Simulation summary

When Cr2NiSe4 (space group C2/m) is calculated with r²SCAN, the largest principal effective mass of holes is 2.48 m_e, the energy separation between the highest and second-highest valence bands at the VBM k-point is 0.25 eV, the smallest vertical gap to the next band up among states near the conduction band edge is 0.20 eV and the smallest separation ΔE_min to the next band for near-edge hole states is 0.03 eV. We ran PBEsol, from the optical spectrum on Ca2ZnAl3 (space group R-3m) (wavelength: 633, thickness: 10) and found that its Drude plasma energy ħω_p is 5.97 eV. We ran vdW-DF-cx on BeThSiC2 (space group P3m1) and found that its magnetic moment is 0.00 Bohr magnetons per atom. We ran r²SCAN on NaRhP (space group P4/nmm) and found that its calculated bandgap energy is 0.00 eV. When SrH (space group P-3m1) is calculated with GGA-PBEsol, the e-ph-limited resistivity at 300 K, minimised over current direction is 41.83 μΩ-cm, the ratio of the resistivity along the least conductive direction to that along the most conductive is 2.59, the ρph(77 K) from Ziman's resistivity formula is 9.77 μΩ-cm, the phonon-limited (1/ρ)(dρ/dT) at T = 300 K is 0.42 % per K, the τ_Drude(300 K) is 23.9 fs and the plasma frequency (PBEsol) is 1.97 eV. We ran r²SCAN on Ti6BePb2 (space group P-62m) and found that its average volume per atom is 18.1 A^3/atom. When Ga5Sc3O12 (space group Pm) is calculated with r²SCAN, the calculated bandgap energy is 3.74 eV. We ran r²SCAN+rVV10 on BaHPO3 (space group R3m) (remark: without LO-TO splitting) and found that its maximum zone-center phonon frequency (no LO-TO splitting) is 2651 cm-1. When SrLiB3S6 (space group Cc) is calculated with r²SCAN, the magnetic moment is 0.00 Bohr magnetons per atom. We ran HSE on Lu2CN2Cl4 (space group C2/m) and found that its calculated bandgap energy is 4.25 eV. When Bi2CsClF6 (space group Imm2) is calculated with r²SCAN, the high-frequency dielectric constant ε∞ is 3.06. When RuWY2B4 (space group Pmn2_1) is calculated with GGA-PBE, the formation enthalpy is -0.51 eV/atom.